Calculated properties

MoZr2HfC4 [Cm, monoclinic] by SCAN (remark: doubtful: it includes the strain energy of another functional's geometry) => E_form -0.32 eV atom⁻¹
Cd4AsPCl2 [Pm, monoclinic], 1:1 superlattice by DFT (PBEsol) => As–neighbour distance averaged over the 4 closest atoms 2.563 angstrom, P–neighbour distance averaged over the 4 closest atoms 2.473 angstrom
AlY2N3 [P-3m1, trigonal] by PET-OMAD-S (machine-learned potential) => E_form -1.53 eV atom⁻¹
NaKH2O2 [Pm, monoclinic] by DFT (PBEsol) => E_form -1.33 eV atom⁻¹
TaBiPbSrO6 [Amm2, orthorhombic], 2:2 superlattice by HSEsol => calculated E_gap 2.26 eV
ordered Si0.375Ge0.375Sn0.25 [Pm, monoclinic], 1:1 superlattice by r2SCAN meta-GGA => E_form 0.12 eV atom⁻¹
WS2, free-standing 2D crystal by LAK (remark: doubtful: it includes the strain energy of another functional's geometry) => E_form -0.84 eV atom⁻¹
PtPdGeSi [Pc, monoclinic], 2:2 superlattice by r2SCAN meta-GGA => average volume per atom 15.6 Å3/atom
TiHfPb2N4 [Cm, monoclinic], 1:1 superlattice by PET-OMat-S (machine-learned potential) => Debye temperature derived from elastic moduli 258.7 K
ordered NbAs0.5P0.5 [Cm, monoclinic] by DFT (PBE) => Nb–neighbour distance averaged over the 6 closest atoms 2.591 angstrom
HfTaZr2Nb2N6 [P3m1], 2 + 2 superlattice by DFT (PBE) => crystallographic density D_x 9.877 g/cm3, average nearest-neighbor distance 2.229 angstrom, lattice parameter a 3.180 angstrom, unit-cell parameter c 31.17 angstrom, Hf–neighbour distance averaged over the 6 closest atoms 2.243 angstrom, Ta–neighbour distance averaged over the 6 closest atoms 2.203 angstrom
zinc-blende GaP [F-43m] by MACE-MPA-0+D3(BJ) (machine-learned potential) => empirically predicted hardness H_V 5.955 GPa, aggregate compressional wave velocity V_P 5.724 km/s, transverse wave speed c_T in a polycrystalline solid 3.088 km/s, Debye temperature derived from elastic moduli 376.7 K; vs experiment: Knoop hardness 964 kgf/mm² (zincblende), longitudinal speed of sound 6.32 km/s (298 K), transverse speed of sound 3.75 km/s, Debye temperature 445 K (cubic, 300 K)
TaS2, free-standing 2D crystal, 2L, θ = 0°, S-over-hollow registry by DFT-LDA => work function φ 6.27 eV
ordered Mo0.5W0.5B2 [P-6m2, hexagonal], 2:2 superlattice by PET-MAD-S 1.6 (machine-learned potential) => G_H 194.2 GPa, E_Hill 467.3 GPa, maximum zone-centre vibrational frequency of the computational cell 919.6 cm⁻¹, ν_VRH 0.203, aggregate compressional wave velocity V_P 7.301 km/s, transverse wave speed c_T in a polycrystalline solid 4.456 km/s
Li6O2BrCl [P4/mmm, tetragonal], 2:2 superlattice by DFT-LDA (remark: doubtful: it includes the strain energy of another functional's geometry) => E_form -2.01 eV atom⁻¹
Na2BiSbS3Te [Cm], 2 + 2 superlattice by PET-OMat-S (machine-learned potential) => average volume per atom 26.5 Å3/atom
AlAs by PET-MAD-S 1.6 (machine-learned potential) => bulk modulus B 68 GPa; vs experiment: bulk modulus 74 GPa (zincblende)
NbWAlC [P63mc] by MS2 => N(E) within ~0.4 eV of E_F 0.412 states/eV per atom
ordered In0.5Ga0.5Te, free-standing 2D crystal by PBE+D3(BJ) (remark: doubtful) => E_vac − E_VBM 5.34 eV
Tl2O, free-standing 2D crystal, 2L, parallel orientation, Tl eclipsing Tl by SCAN => EA 4.05 eV
Al4P3N [Amm2, orthorhombic] by DFT-LDA => E_form -0.67 eV atom⁻¹
PtSe2, free-standing 2D crystal by PBE+rVV10L (remark: doubtful: it includes the strain energy of another functional's geometry) => E_form -0.30 eV atom⁻¹
NbMoCr2Al2C2 [P3m1], 2 + 2 superlattice by DFT-LDA => E_form -0.28 eV atom⁻¹
AgPtMo2 [Pmm2, orthorhombic] by DFT (PBE) => average volume per atom 15.8 Å3/atom
rock-salt ZrN by r2SCAN meta-GGA => N(E) within ~0.4 eV of E_F 0.325 states/eV per atom
ordered Sn0.5Si0.25Ge0.25 [P2/m, monoclinic], 1:1 superlattice by GFN1-xTB (tight binding) => average volume per atom 27.7 Å3/atom
CsLuScCAs [P4mm], 1 + 1 superlattice by DFT (PBEsol) (remark: doubtful) => electron band mass 2.17 m_0
Nb6InMg [Pm-3, cubic], 1:1 superlattice by WC (remark: doubtful: the average over energy may be far from the value at the Fermi level itself, and can even change the other way) => N(E) within ~0.4 eV of E_F 1.355 states/eV per atom
YAuGe [P63mc] by DFT (PBEsol) (remark: doubtful) => N(E) within ~0.4 eV of E_F 0.213 states/eV per atom
PbAl2CaSi [P3m1, trigonal] by MACE-MPA-0 (machine-learned potential) => E_form -0.15 eV atom⁻¹
GaSe, sheet by r2SCAN meta-GGA (remark: doubtful: it includes the strain energy of another functional's geometry) => E_form -0.69 eV atom⁻¹
CuAu-ordered Ga2AsP [P-4m2] by GFN1-xTB (tight binding) => average volume per atom 23.2 Å3/atom